## substrate-free HfO$_2$ film 5 cation layers thick, cut parallel to the (101) plane of the tetragonal P42/nmc crystal, indexed on a 3.6 × 3.6 × 5.2 Å cell, with 3 HCl taken up on each face per 45 Å² cell
r2SCAN+rVV10 results
remark: not checked against measurements; it may have no barrier to the lower form; only metastable
tensile surface stress along the 7.13 Å in-plane lattice vector (compression negative): 0.15 N/m
surface stress σ$_s$ perpendicular to the 7.13 Å cell vector (negative if compressive): 2.03 N/m
magnitude of the surface stress f$_{xy}$ (x along the 7.13 Å cell edge): 0.62 N/m